Relaxed structures from a DFT study of Al on In's site near the interface of amorphous Al2O3 on amorphous In3GaZn2O8

They can include metastable forms and reference structures, such as a clean host or a free molecule. Learned potentials proposed many of the starting structures, and made any amorphous part.

A periodic cell (Al105Ga20In59O316Zn40, charge +2), relaxed in HSE06:
540
Lattice="11 11 0 -11 11 0 0 0 26.1985" pbc="T T T"
O 7.536 9.466 0.25
O 0.324 10.053 0.208
O 0.325 21.059 0.211
O -3.477 9.462 0.254
In -2.743 3.521 0.377
In -2.749 14.524 0.391
O -5.467 7.169 0.608
O 5.545 7.184 0.627
In 2.585 14.756 0.649
In 2.59 3.776 0.66
Zn -4.083 11.225 0.81
Zn 6.899 11.226 0.771
Zn 3.596 11.35 0.771
Zn -7.415 11.362 0.773
O -1.767 5.173 1.03
Ga -5.26 5.288 1.04
O -1.742 16.164 1.032
In 3.474 7.48 1.093
O 1.317 7.707 1.139
In -1.624 9.095 1.065
O 5.99 14.209 1.134
Ga -5.25 16.303 1.055
In 3.476 18.468 1.102
O 1.325 18.716 1.143
In -1.614 20.097 1.067
O -5.006 14.209 1.156
O 3.879 5.237 1.43
In 0.094 6.015 1.411
O 3.868 16.222 1.425
In 0.114 17.017 1.414
Zn 0.081 2.441 1.598
Zn 0.059 13.445 1.609
O -1.788 2.261 1.692
O 3.27 9.683 1.746
O -1.812 13.275 1.727
O -7.716 9.686 1.753
Zn -9.654 9.705 1.939
Zn 1.335 9.705 1.946
O 3.296 13.049 1.924
O -7.675 13.06 1.934
O 1.063 3.995 2.283
O 1.057 14.994 2.29
O -1.545 7.502 2.402
O 5.85 11.149 2.415
O -1.513 18.497 2.403
O -5.124 11.162 2.461
O -2.148 10.517 2.559
O 8.882 10.503 2.577
O -10.096 11.813 2.554
O 0.865 11.815 2.557
Zn -2.54 5.74 2.721
Zn -2.512 16.742 2.715
O -4.481 5.662 2.76
In 5.359 13.143 2.761
In -5.631 13.166 2.808
O -4.451 16.677 2.775
O -7.06 7.27 3.164
O 3.91 7.294 3.154
Zn 4.122 5.223 3.43
Zn 4.125 16.16 3.421
Zn -2.107 2.738 3.511
Ga -0.67 11.106 3.457
Ga 10.363 11.122 3.454
Ga -8.633 12.555 3.483
Ga 2.335 12.557 3.477
Zn -2.116 13.741 3.547
O 0.568 6.518 3.619
In -6.731 9.465 3.583
O 0.245 9.456 3.631
In 4.266 9.463 3.578
O 0.602 17.524 3.632
O 0.269 20.465 3.633
O 7.182 12.99 3.917
O -1.55 4.512 4.021
O -3.832 13.01 3.994
O -1.548 15.521 4.049
Ga -0.801 7.749 4.104
O 6.159 8.964 4.15
In -3.742 10.709 4.139
In 7.278 10.732 4.101
Ga -0.765 18.761 4.103
O -4.868 8.945 4.223
O 4.717 14.487 4.197
O -6.246 14.571 4.223
In 0.661 4.453 4.323
Zn 2.307 7.134 4.289
O 3.476 11.341 4.298
O -7.44 11.379 4.306
In 0.67 15.463 4.325
Zn 2.354 18.108 4.318
O -0.926 1.504 4.575
In -4.6 6.904 4.569
In 6.457 6.95 4.553
O -0.941 12.482 4.604
O 1.815 2.604 4.897
O 2.666 5.305 4.855
O 1.76 13.587 4.908
O 2.692 16.269 4.865
O -2.478 7.135 4.985
O -2.437 18.186 5.002
O -8.034 8.721 5.242
O 2.908 8.737 5.235
Zn 1.146 9.523 5.394
Zn 1.213 20.523 5.375
O -2.178 10.148 5.554
O 8.774 10.235 5.635
In 6.314 13.882 5.592
In -4.653 13.982 5.647
O -4.156 4.993 5.683
O -4.12 16.082 5.807
O -0.189 8.122 5.901
O 6.266 11.517 5.878
O -0.143 19.144 5.895
In -2.048 4.992 6.043
O -4.587 11.506 6.025
Zn 4.267 11.517 6.042
Zn -6.611 11.557 6.046
In -2.006 16.043 6.063
In 3.185 3.9 6.19
O 5.137 7.041 6.177
In 3.123 14.862 6.238
O 0.094 4.875 6.294
O -5.806 6.966 6.305
O 0.137 15.893 6.315
In -1.864 12.025 6.414
In 9.265 12.101 6.459
Zn 1.101 12.61 6.532
Zn 1.259 1.633 6.562
O -6.413 13.43 6.643
O 4.53 13.381 6.642
O -2.88 2.935 6.735
In -2.174 8.384 6.787
O -2.86 13.976 6.77
In -2.089 19.459 6.817
O -9.821 10.702 6.854
O 1.171 10.674 6.907
Zn 0.359 6.596 7.053
In -7.071 8.309 7.128
In 3.844 8.274 7.102
Zn 0.411 17.627 7.061
Zn -5.151 5.455 7.311
Zn -5.166 16.7 7.351
O -0.327 2.091 7.495
O -0.474 13.042 7.539
O -1.675 6.435 7.634
O -6.662 10.347 7.619
O 4.393 10.273 7.644
O -1.642 17.479 7.639
O 2.208 2.889 7.772
In 6.519 10.819 7.814
O 2.129 13.774 7.774
O 1.779 7.768 7.885
O 1.817 18.818 7.87
O -3.807 8.745 8.007
O 7.242 8.878 8.009
In -4.54 10.762 8.012
O 4.261 4.78 8.125
O 4.176 15.679 8.099
Ga 0.989 20.529 8.223
Ga 0.968 9.479 8.257
O -2.555 11.436 8.367
O 8.413 11.594 8.359
In 4.031 13.485 8.716
In -6.879 13.666 8.725
In -2.917 13.512 8.826
In 7.813 13.756 8.837
O -0.758 20.219 8.817
O -4.171 4.77 8.918
O -0.751 9.172 8.906
O 5.985 12.598 8.947
O -4.897 12.84 8.944
In 0.429 3.1 9.097
In 0.408 14.011 9.115
Zn -2.377 5.594 9.239
O 4.377 7.941 9.203
O -6.629 8.093 9.246
Zn -2.337 16.651 9.24
O -4.386 16.91 9.159
O -1.534 3.86 9.694
O -1.607 14.891 9.666
In 6.641 8.013 9.786
O -9.124 9.769 9.824
Zn 2.37 18.524 9.793
Zn 2.297 7.561 9.853
In -4.424 8.188 9.918
O 1.933 9.634 9.852
In 4.084 10.029 9.857
In -7.013 10.174 9.876
O 3.394 11.981 10.023
O -7.592 12.196 10.04
In 4.857 16.186 10.05
In 4.755 5.44 10.132
In 9.369 11.115 10.123
O -4.905 10.232 10.158
In -1.593 10.968 10.161
O -0.069 1.4 10.327
O -0.046 12.283 10.312
O 1.874 3.884 10.384
O -2.466 7.187 10.421
Ga -0.812 8.015 10.402
O 1.837 14.739 10.405
Ga -0.737 19.129 10.366
O -2.341 18.217 10.451
O 0.628 17.97 10.629
O 0.598 6.908 10.672
O 6.053 9.878 10.678
Zn 1.618 11.441 10.653
Zn -9.406 11.547 10.659
O 4.63 14.238 10.714
O -6.301 14.447 10.72
O -2.905 12.571 10.866
Zn -4.96 12.696 10.917
Zn 6.003 12.698 10.949
O 8.006 12.676 10.851
O 3.257 17.291 11.041
O -4.972 6.521 11.116
O 3.305 6.53 11.273
Ga -7.942 13.871 11.54
O -1.069 20.603 11.515
O 6.199 6.769 11.603
O -1.11 9.473 11.577
Ga 3.007 13.799 11.601
In -1.747 2.968 11.846
In 1.444 16.341 11.826
In 1.401 5.336 11.905
O -7.264 9.56 12.019
In -1.772 13.869 11.954
Zn -2.814 17.306 12.137
Zn -3.129 6.395 12.153
O 3.747 9.333 12.156
In -6.506 7.497 12.277
O 2.141 12.313 12.336
O -8.858 12.433 12.302
O -0.145 4.004 12.445
O -0.163 14.99 12.38
Al 3.982 7.577 12.514
O -3.042 4.528 12.583
Zn 5.551 10.289 12.613
O -3.027 15.488 12.58
O -4.763 8.579 12.675
O 5.348 12.208 12.673
O -5.588 12.269 12.665
O 2.939 4.189 12.835
O 5.715 7.376 12.822
Zn -5.481 10.369 12.801
O 2.893 15.125 12.857
O -0.947 1.429 13.288
O -0.951 12.375 13.323
Ga -1.084 20.101 13.302
Ga -1.102 8.957 13.358
O -2.407 18.769 13.356
O -2.332 7.576 13.525
Ga 0.878 1.478 13.594
In -8.545 9.434 13.646
Ga 0.862 12.471 13.614
O 0.588 19.416 13.729
O 0.608 8.408 13.794
In 2.407 9.527 13.755
O 0.832 16.72 13.921
O 0.859 5.688 14.027
O 3.405 18.508 13.985
O 3.272 7.518 14.063
Al -0.056 15.249 14.106
Al -0.054 4.221 14.177
Ga -5.074 13.05 14.223
Ga 5.874 13.1 14.151
O 5.674 14.922 14.208
Al -3.461 4.219 14.27
O -5.289 14.895 14.281
Al -3.46 15.224 14.279
Zn 3.874 4.489 14.388
O -3.258 13.415 14.437
O 7.689 13.409 14.419
Zn 3.836 15.504 14.39
O 6.225 10.125 14.486
O -9.63 10.972 14.536
In 7.031 8.202 14.595
In -3.912 8.497 14.593
O 1.327 11.016 14.642
O -4.663 10.454 14.679
O 0.928 13.931 14.721
O 0.943 2.898 14.754
O 9.438 9.995 14.838
O -1.595 9.934 14.861
Al 0.72 18.104 14.918
O -1.583 4.491 15.016
Al 0.731 7.096 14.988
O -1.582 15.537 14.954
In -1.859 12.063 15.233
In 9.156 12.118 15.187
O -3.734 5.695 15.344
O -3.72 16.765 15.329
O -7.975 9.349 15.71
Al -7.386 7.612 15.85
O 3.03 9.384 15.77
O 5.215 12.48 15.814
O -0.845 18.261 15.799
O 4.012 5.75 15.93
O -0.823 7.252 15.881
Al 3.57 7.611 15.914
O -5.403 7.662 15.932
O -5.746 12.568 15.927
O 4.033 16.759 15.925
Al -2.052 5.958 15.959
O 5.554 7.632 15.974
Al -2.023 16.942 15.973
Al 6.1 10.929 16.101
O 1.888 17.837 16.177
O 3.002 3.509 16.303
O 1.88 6.86 16.27
Al -1.266 8.955 16.343
Al -9.198 10.514 16.252
Al -4.863 11.05 16.303
O 3.011 14.51 16.267
Al -1.271 19.973 16.282
Al -5.242 5.829 16.387
Al 5.737 5.82 16.416
Al 1.801 10.539 16.35
Al 1.219 2.634 16.521
Al 1.208 13.656 16.478
O -2.957 8.462 16.623
O 8.036 8.456 16.578
O -0.629 2.059 16.672
Al 2.346 5.165 16.722
O 7.737 11.381 16.663
O -0.624 13.076 16.661
Al 2.37 16.175 16.718
O -3.185 11.399 16.799
O -8.963 12.124 16.878
O 2.028 12.171 16.917
Al 4.542 13.801 16.906
O 0.267 20.701 16.92
O 0.628 4.308 17.039
O 0.259 9.723 16.969
Al -6.473 13.847 16.967
O 0.642 15.3 17.058
O 5.735 15.128 17.17
O -5.262 15.159 17.219
O 5.474 9.822 17.332
Al -1.243 3.561 17.405
O -5.53 9.831 17.386
O -2.14 5.133 17.523
Al -4.5 8.256 17.488
Al 6.516 8.263 17.494
Al -1.231 14.542 17.455
O -2.124 16.12 17.516
O 8.023 13.845 17.804
O -7.18 7.745 17.856
O 3.814 7.756 17.875
O -2.969 13.866 17.86
O -4.417 6.383 17.953
O -4.387 17.392 17.961
Al -3.758 4.415 18.101
Al -3.746 15.437 18.134
O -8.432 10.248 18.21
O 2.563 10.271 18.221
Al -6.938 9.397 18.345
Al 4.07 9.418 18.33
Al 7.865 12.17 18.261
Al -3.105 12.21 18.367
O 4.215 13.003 18.421
O 2.522 5.296 18.469
O -6.812 13.016 18.459
O 2.529 16.304 18.465
Al 0.803 9.623 18.71
Al -8.482 12.12 18.713
Al 2.534 12.159 18.733
Al 0.812 20.611 18.66
O 1.399 2.568 18.787
O 1.417 13.583 18.873
Al 2.671 6.962 18.962
Al 2.69 17.964 18.964
Al 1.08 4.367 19.1
Al 1.093 15.376 19.112
O -0.831 3.484 19.187
O 1.296 8.004 19.18
O -4.223 8.531 19.241
O 6.787 8.542 19.236
O -4.559 11.6 19.169
O 6.453 11.579 19.151
O -0.821 14.487 19.222
O 1.303 18.995 19.158
O -0.879 9.095 19.29
O 9.299 11.852 19.284
O -0.869 20.086 19.263
O -1.684 11.887 19.374
O 0.007 16.753 19.449
Al -0.148 1.839 19.519
O 0.009 5.75 19.451
O -10.24 11.203 19.547
O 0.761 11.207 19.596
Al -0.124 12.853 19.587
Al -3.825 6.798 19.679
Al -3.815 17.811 19.698
O -3.536 4.743 19.851
Al -0.374 7.436 19.916
O -3.522 15.756 19.878
Al -0.359 18.441 19.912
Al -1.601 5.04 19.951
O -2.113 6.807 20.015
Al -5.953 12.549 19.979
Al 5.075 12.548 19.951
Al -1.59 16.049 19.985
O -2.103 17.816 20.032
O -6.502 9.376 20.135
O 4.502 9.386 20.123
Al 9.454 10.357 20.241
Al -4.656 9.995 20.291
Al 6.352 10.006 20.286
Al -1.543 10.361 20.279
O -7.681 11.888 20.404
O 3.348 11.908 20.392
O 3.403 6.79 20.552
O 3.403 17.796 20.562
O 1.814 4.315 20.902
O -5.1 6.401 20.869
O 5.9 6.407 20.873
O 1.803 15.341 20.927
O -5.122 13.854 20.973
O 5.886 13.851 20.956
O -3.061 10.222 21.063
O 7.949 10.217 21.052
O 0.415 1.908 21.256
Al -6.2 7.783 21.297
Al 4.792 7.787 21.29
O 0.413 12.907 21.319
Al 6.102 15.65 21.32
Al -4.904 15.655 21.339
Al -10.075 11.196 21.45
O -5.462 11.386 21.39
O 5.552 11.388 21.379
O -8.956 9.833 21.547
Al -7.238 10.489 21.485
Al 3.771 10.511 21.472
Al 0.917 11.193 21.5
O -1.199 4.646 21.63
Al 2.91 5.508 21.648
O 0.111 7.438 21.626
O 2.057 9.842 21.559
O 0.127 18.432 21.623
O 10.379 10.42 21.723
O -1.189 15.646 21.655
Al 2.915 16.52 21.667
O -0.626 10.411 21.76
O 6.133 8.816 21.949
O -4.866 8.811 21.956
Al 1.337 3.1 22.085
Al 1.345 14.114 22.106
O 4.328 4.591 22.227
O 4.329 15.583 22.218
Al -4.527 12.7 22.307
Al 6.482 12.704 22.292
Al 1.664 8.161 22.391
Al 1.668 19.169 22.391
Al 0.071 5.764 22.52
Al 0.087 16.768 22.539
O -7.406 8.296 22.578
O 3.59 8.272 22.58
Al 7.524 9.591 22.642
Al -3.483 9.592 22.653
O -2.869 13.305 22.703
O 8.138 13.304 22.69
O -3.854 4.861 22.826
O 1.846 6.311 22.8
O -3.854 15.865 22.842
O 1.86 17.328 22.823
Al -2.212 4.108 22.98
O -8.276 13.425 23.018
O 2.727 13.415 23.019
Al -2.215 15.104 22.992
O 0.602 4.054 23.325
O -7.053 10.928 23.294
O 3.952 10.927 23.285
O 0.619 15.067 23.349
O -10.021 11.424 23.424
Al -0.587 21.007 23.418
O -2.073 8.905 23.477
Al -0.598 9.991 23.45
O 0.984 11.409 23.453
Al -6.891 14.404 23.526
Al 4.112 14.398 23.514
O -2.059 19.91 23.46
O -4.002 11.097 23.567
O 7.006 11.094 23.558
O -5.45 13.387 23.698
O 5.555 13.386 23.681
O -1.226 5.89 23.761
O -1.214 16.9 23.775
O 0.7 8.8 23.862
Al -8.389 11.861 23.874
Al 2.619 11.856 23.886
O 0.704 19.816 23.858
O -6.033 6.457 24.075
O 4.969 6.451 24.107
Al -4.494 5.768 24.227
Al -6.901 7.92 24.208
Al 4.102 7.917 24.21
Al 8.508 12.499 24.249
Al -4.486 16.773 24.245
Al -5.624 10.817 24.345
Al 5.384 10.816 24.329
Al -2.498 12.497 24.261
Al -1.799 7.38 24.414
Al -1.791 18.394 24.411
O -1.681 3.362 24.599
O -1.207 11.318 24.575
O 9.798 11.318 24.56
O -1.684 14.366 24.609
O -3.492 7.117 24.838
O -5.656 9.111 24.808
O 5.346 9.112 24.807
O -3.485 18.129 24.838
Al 0.056 3.826 24.957
Al 0.05 14.834 24.972
O 2.78 8.056 25.349
O -7.009 14.393 25.312
O 3.99 14.392 25.298
Al 0.498 0.591 25.35
Al 0.501 11.594 25.36
O 2.782 19.056 25.353
O -8.683 11.599 25.549
O -4.431 4.621 25.573
Al 0.977 8.4 25.621
O 2.32 11.613 25.561
O 7.434 12.794 25.644
Al -5.337 13.582 25.603
Al 5.669 13.594 25.581
O -4.418 15.636 25.6
Al 0.982 19.409 25.617
O -3.567 12.794 25.659
O 0.429 2.309 25.842
O -0.783 7.77 25.794
Al -4.5 8.213 25.809
Al 6.504 8.219 25.812
O -5.834 11.762 25.84
O 5.163 11.767 25.818
O -0.775 18.777 25.795
O 0.419 13.313 25.857
O 1 4.917 25.978
O 1.008 15.918 25.986
